Calculated properties

[HISS] interstitial O near the interface of amorphous HfO2 on amorphous In2O3, 1.4 Å into the amorphous In2O3 from interface 1, bonded to 2 In + 1 O at charge +2, bonded to 4 In at charge -2 (remark: one site in one model; the glass itself may hold the carrier; not converged with the cell's size; the same calculation in HSE06 missed its lab check): ε(0/-2) − E_VBM, a-In2O3 = 2.25 eV